{"compound": "Li5Tl3Br12", "space_group": "P-1, No. 2", "method": "DFT-HSE06", "theoretical minimum direct energy gap [eV]": 2.47}
{"compound": "aluminum metaphosphate (AlP3O9)", "space_group": "Pnma, No. 62", "method": "r2SCAN+rVV10", "net magnetization [Bohr magnetons per atom]": 0.00}
{"compound": "Th4U3Tc3", "space_group": "P6_3mc, No. 186", "method": "DFT-r2SCAN", "remark": "the magnetic order is undecided", "net magnetization [Bohr magnetons per atom]": 0.00}
{"compound": "K2PdI6", "space_group": "I4/mmm, No. 139", "method": "HSE06 with spin-orbit coupling", "theoretical energy gap [eV]": 0.40}
{"compound": "ScTiN2", "space_group": "Fd-3m, No. 227", "method": "DFT-r2SCAN", "volume per atom [Å^3/atom]": 10.3}
{"compound": "Gd5Mn2O12", "space_group": "C2/m", "method": "DFT-PBE", "E(lowest non-FM order) − E(FM) [meV per magnetic atom]": -3}
{"compound": "RbPoF5", "space_group": "I4mm, No. 107", "method": "G0W0@r2SCAN (with r2SCAN's spin-orbit coupling added)", "theoretical minimum direct band gap (G0W0+SOC) [eV]": 8.92, "smallest vertical gap minus band gap by single-shot GW including spin-orbit effects [eV]": 0.04}
{"compound": "ScTiGe4", "space_group": "Amm2, No. 38", "method": "DFT-r2SCAN", "volume per atom [Å^3/atom]": 17.2}